Computed values

| Crystal | Theory | Interlayer distance at the interface [angstrom] |
|---|---|---|
| Tl(0001) coating on NaCl(001) (rock salt structure) | r²SCAN+rVV10 | 3.54 |
| Ir(001) coating on InTaO<sub>4</sub>(010) (wolframite structure) | r²SCAN+rVV10 | 2.00 |
| W(110) on Ga2O3(0001) (corundum structure) | r²SCAN+rVV10 | 2.02 |
| Cr(110) coating on CaWO<sub>4</sub>(001) (scheelite structure) | r²SCAN+rVV10 | 1.61 |
| Ni(111) coating on Si-terminated La<sub>2</sub>SiO<sub>5</sub>(010) (X1 oxyorthosilicate structure) | r²SCAN+rVV10 | 1.90 |
| Ag(111) coating on TiO<sub>2</sub>(100) (rutile structure) | r²SCAN+rVV10 | 2.41 |
| Au(001) coating on LaOBr(001) (matlockite structure) | r²SCAN+rVV10 | 2.98 |
| Cu<sub>3</sub>Au(111) coating on Si-terminated La<sub>2</sub>SiO<sub>5</sub>(010) (X1 oxyorthosilicate structure) | r²SCAN+rVV10 | 1.93 |
| Ag(001) on LiGaO2(100) (β-NaFeO2 structure) | r²SCAN+rVV10 | 2.09 |
| Au(111) on NbN(110) (rock salt structure) | r²SCAN+rVV10 | 2.21 |
| Ir(111) coating on Sb<sub>2</sub>O<sub>3</sub>(100) (valentinite structure) | r²SCAN+rVV10 | 2.40 |
| Pd(111) coating on YOF(0001) (rhombohedral oxyfluoride structure) | r²SCAN+rVV10 | 2.43 |
| Mo(110) on Ta2O5(111) (B-type pentoxide structure) | r²SCAN+rVV10 | 1.45 |
| Ni(001) coating on MgO(001) (rock salt structure) | r²SCAN+rVV10 | 2.35 |
| Co(0001) coating on Y<sub>2</sub>Si<sub>2</sub>O<sub>7</sub>(110) (thortveitite structure) | r²SCAN+rVV10 | 2.17 |
| La(001) on YOF(0001) (rhombohedral oxyfluoride structure) | r²SCAN+rVV10 | 2.39 |